Within DFT-r2SCAN, the defect pair of interstitial hydrogen and off-center chlorine substituting for ruthenium in ruthenium in P6_3/mmc (96-site supercell, 2.37 Å apart, sharing no host neighbours, Cl beside 3 Ru, H beside 5 Ru) is found to have a relaxation volume change ΔV_rel on pairing of -0.2 Å³, a largest displacement among the host lattice atoms of 0.13 Å, a Cl Bader charge of -0.46 e, a d_min(Cl-Ru) of 2.23 Å, a displacement of Cl from the ideal lattice site of 0.60 Å and a H Bader charge of -0.21 e.